Simulation summary

Calculations on ScGe3O6H3 in R3m with r²SCAN yield an effective mass of electrons of 0.87 m0.

Calculations on C6H10O6 in C2 (at 2 GPa) with G0W0+BSE yield an exciton binding energy (lowest direct state) of 2.506 eV, a lowest bright exciton energy of 7.237 eV and a real part of the complex refractive index at 589 nm with excitonic effects of 1.563.

Calculations on triclinic ordered ZrTe<sub>0.5</sub>Se<sub>0.5</sub> in P-1, triclinic with PET-OMat-S (machine-learned potential) yield a Hill-averaged shear modulus G<sub>H</sub> of 57.63 GPa, a Young's modulus (Voigt–Reuss–Hill average) of 144.4 GPa, a highest Gamma-point phonon wavenumber of the calculated cell of 219.2 cm-1, a ΔE vs. Pmc21 order of -17.98 meV/atom, a ν<sub>H</sub> of 0.253 and a longitudinal wave speed c<sub>L</sub> in a polycrystal of 4.915 km s⁻¹.

Calculations on orthorhombic Sc<sub>8</sub>SnSi<sub>3</sub>N<sub>2</sub> in Amm2, orthorhombic with HSE06 yield an electronic DOS in a window of about ±0.4 eV centered on the Fermi energy of 0.574 states/eV per atom.

Calculations on MnNi2Bi in P4/mmm with PBEsol+DMFT yield a largest long-lived d-shell local moment in the paramagnetic state of 3.630 μB and a maximum instantaneous local moment of a d shell of 3.752 μB.

Calculations on orthorhombic Co<sub>4</sub>RhNiAl<sub>6</sub> in Imm2, orthorhombic with HSE06 yield a theoretical band gap of 0.00 eV.

Calculations on hexagonal YPt<sub>3</sub>B<sub>2</sub> in P6/mmm, hexagonal with MACE-MPA-0 (machine-learned potential) yield an average volume per atom of 14.3 A^3/atom.

When unstrained WO3 (P21/c) is measured, the smallest direct gap is 3.5 eV (direct optical gap, photoelectrochemical). Calculations on h-WO<sub>3</sub> in P6/mmm, hexagonal ([1-100], [0001] shear strain component = +2.25%) with GW (G₀W₀@PBEsol) yield a theoretical lowest direct band-gap energy E<sub>dir</sub> of 2.148 eV.

Calculations on rhombohedral Pb<sub>2</sub>SeBr<sub>2</sub> in R-3m, rhombohedral with LDA yield a directional harmonic mean hole mass ⟨1/m<sub>h</sub>*⟩⁻¹ of 0.503 m0.

With HSE06, we obtain for trigonal Al<sub>3</sub>NAs<sub>2</sub> in P3m1, trigonal a theoretical band gap of 0.00 eV.

With r2SCAN-L, we obtain for tetragonal W<sub>3</sub>Al in P4/mmm, tetragonal (fixed Nb<sub>3</sub>Al cell) an electronic DOS in a window of about ±0.2 eV centered on the Fermi energy of 0.871 states/eV per atom and a ⟨v<sub>F</sub>⟩ of 3.253 10⁵ m/s.

With HSE06, we obtain for trigonal Nb<sub>2</sub>AgTe<sub>4</sub> in P3m1, trigonal an electronic DOS in a window of about ±0.2 eV centered on the Fermi energy of 0.422 states/eV per atom.

Calculations on Pb5SSe4 in C2/m (-1% biaxial strain in the (001) plane) with GGA-PBEsol yield an average volume per atom of 27.5 A^3/atom.

In the lab, Cs2MnCl4 (I4/mmm) shows an ordered moment of 4.9 μB (α (low-temperature, K2NiF4 type), for Mn, 4.2 K, neutron diffraction). Calculations on tetragonal Cs<sub>2</sub>MnCl<sub>4</sub> in I4/mmm, tetragonal with LDA+U (remark: not the ground state) yield a max. atomic spin moment m<sub>s</sub> of 4.598 μB.

With rSCAN, we obtain for 1T-MoS<sub>2</sub> an electronic DOS in a window of about ±0.2 eV centered on the Fermi energy of 0.404 states/eV per atom and a ⟨v<sub>F</sub>⟩ of 3.944 10⁵ m/s.

Calculations on rhombohedral SbScO<sub>3</sub> in R3m, rhombohedral with GGA-PBEsol yield a refractive index n (λ = 193 nm) of 1.834, a k (193 nm) of 1.502, a static refractive index n(0) averaged over directions of 2.207 and a birefringence (n<sub>e</sub> − n<sub>o</sub>) of -0.132.